| Crystal | Case | Theory | Remark | Result |
|---|---|---|---|---|
| COS adsorbed on bare Ir(111) | coverage 0.98 per nm², intact | r2SCAN+rVV10 | this method missed its lab check; at best metastable, as a reacted form is lower in r2SCAN+rVV10 | adsorption energy (negative if bound) -0.80 eV |
| acetylacetone (enol) adsorbed on Si0.5Ge0.5(100)-(2×1), with one H on each dimer atom | molecular adsorption, coverage 0.82 nm⁻² | RPA+rSE@PBEsol//r2SCAN+rVV10 | not checked against measurements; one random arrangement of the alloy; at best metastable, as a reacted form is lower in r2SCAN+rVV10 | adsorption energy (negative if bound) -0.49 eV |
| HNEt2 adsorbed on Si(100)-(2×1), with one Cl on each dimer atom | coverage 0.85 per nm², intact | HSE06-D3//r2SCAN+rVV10 | not checked against measurements | adsorption energy (negative if bound) -0.36 eV |
| Rh(CH2CHCH2)3 adsorbed on Rh(111) precovered with 12.7 H per nm² | 1.57 nm² cell | rev-vdW-DF2 | this method missed its lab check on clean surfaces | adsorption energy (negative if bound) -1.09 eV |
| HfCl₄/monolayer WS₂, freestanding | molecular adsorption, coverage 0.72 nm⁻² | RPBE-D3//r2SCAN+rVV10 | not checked against measurements | adsorption energy (negative if bound) -0.52 eV |
| vinyltrimethylsilane adsorbed on bare Cu(111) | coverage 1.14 per nm², intact | vdW-DF2 | the same calculation in r2SCAN+rVV10 missed its lab check | adsorption energy (negative if bound) -0.43 eV |
| SiH3F adsorbed on Si-terminated NiSi2(111) | - | rev-vdW-DF2 | this method missed its lab check | adsorption energy (negative if bound) -0.25 eV; formation energy (against HF(g), SiH4(g) and H2(g)) -1.35 eV |
| HBr adsorbed on Mo(111) | - | RPBE//rev-vdW-DF2 | the same calculation in rev-vdW-DF2 missed its lab check | adsorption energy (negative if bound) -0.05 eV |